Crystal & Symmetry & System & Theory & Result \\
\hline
GdCoB₄ & Pbam & - & PBE+U & enthalpy of formation -0.53 eV atom⁻¹ \\
ordered W₀.₅Mo₀.₅O₃ & Amm2 & biaxial ε∥ = +2%, (001) plane & revPBE & cell volume per atom 15.1 A^3/atom \\